First-principles data

1. interstitial H in loosely packed, low-density amorphous InGaZnO4 (5.24 g/cm³), E_F at CBM, ½H2 as reference state, 168-atom structure no. 2: HSE06 (relaxed in HSE06) (remark: a learned potential made the glass; the activation energy is too high, to judge by measurements) E_f + E_m (lowest formation energy, long-range migration barrier), q = +1 0.44 eV
2. oxygen vacancy (V_O) in amorphous indium gallium zinc oxide with In:Ga:Zn = 10:1:1, sample mean, E_F at the conduction-band edge, referenced to ½O2: DD-PBE0 (remark: a learned potential made the glass; not checked against measurements) E_f + E_m (lowest formation energy, long-range migration barrier), q = +2 3.01 eV
3. oxygen vacancy (V_O) in amorphous indium gallium zinc oxide with In:Ga:Zn = 4:1:1, E_F at CBM, ½O2 as reference state, 174-atom structure no. 3: HSE06 (relaxed in HSE06) (remark: a learned potential made the glass; not checked against measurements) E_f + E_m (lowest formation energy, long-range migration barrier), q = +2 3.05 eV
4. interstitial H in amorphous In-Ga-Zn oxide (In:Ga:Zn = 2:2:1), 168-atom sample no. 4, Fermi level at the conduction band minimum, against ½H2: HISS (remark: a learned potential made the glass; the activation energy is too high, to judge by measurements) E_f + E_m (lowest formation energy, long-range migration barrier), q = +1 0.93 eV
5. amorphous gallium zinc oxide (Ga:Zn = 5:1 in atomic ratio) with interstitial hydrogen, E_F at CBM, ½H2 as reference state, 174-atom structure no. 5: HISS (remark: a learned potential made the glass; the activation energy is too high, to judge by measurements) E_f + E_m (lowest formation energy, long-range migration barrier), q = +1 1.51 eV
6. an O vacancy in amorphous In-Ga oxide (In:Ga = 1:5), 180-atom sample no. 1, Fermi level at the conduction band minimum, against ½O2: DD-PBE0 (remark: a learned potential made the glass; not checked against measurements) E_f + E_m (lowest formation energy, long-range migration barrier), q = +2 5.63 eV
7. interstitial H in amorphous In-Ga-Zn oxide (In:Ga:Zn = 3:1:2), 168-atom sample no. 5, Fermi level at the conduction band minimum, against ½H2: DD-PBE0 (remark: a learned potential made the glass; the activation energy is too high, to judge by measurements; the highest saddle's energy is only estimated) E_f + E_m (lowest formation energy, long-range migration barrier), q = +1 0.44 eV
8. oxygen vacancy in amorphous mixed In–Zn oxide, metal ratio In:Zn = 1:5, E_F at CBM, ½O2 as reference state, 150-atom structure no. 2: DFT-r2SCAN (remark: a learned potential made the glass; not checked against measurements; a lower path may be missing) E_f + E_m (lowest formation energy, long-range migration barrier), q = +2 2.91 eV